In2MgO6Zn2 (R3m, No. 160), (0001)-plane biaxial strain: +1.6% | PBEsol | effective mass of electrons: 0.18 m_e